Simulation summary

Y10ZnIn (I4/mmm); r²SCAN+rVV10; heat of formation: -0.1 eV atom⁻¹
TiVInC (P-3m1); DFT (r2SCAN); heat of formation: -0.6 eV atom⁻¹
YZrCu2In2 (P-6m2); r²SCAN+SOC; heat of formation: -0.4 eV atom⁻¹
lithium gallium sulfide (LiGaS2) (I-42d); MS2 (remark: doubtful: it includes the strain energy of another functional's geometry); heat of formation: -1.1 eV atom⁻¹